DFT results

1. dimanganese arsenide (Mn2As) in P4/nmm: r2SCAN rms displacement along one axis at 0 K (Mn) 0.048 Å, rms displacement along one axis at 0 K (As) 0.041 Å
2. Mn3Ni20P6 in Fm-3m: r2SCAN rms displacement along one axis at 0 K (Mn) 0.046 Å, rms displacement along one axis at 0 K (Ni) 0.043 Å, rms displacement along one axis at 0 K (P) 0.042 Å